First-principles data

DFT (PBEsol) predicts that PtAu (space group P$\bar{6}$m2) has a volume of 15.9 Å³ per atom. DFT (r2SCAN) gives VSn$_{2}$S$_{3}$Se$_{3}$ (space group P3m1) a density of states within about 0.2 eV of the Fermi level of 0.254 states/eV per atom, a spin polarisation near the Fermi level of 77.98 % and a largest spin moment on one atom of 1.452 μB. mBJ gives BaNCTeCl (space group P2$_{1}$/m) a calculated band gap of 3.32 eV. PET-MAD-S 1.6 (machine-learned potential) gives Ga3PAs2 (space group Imm2) (on the lattice of In3PAs2) a bulk modulus of 25 GPa.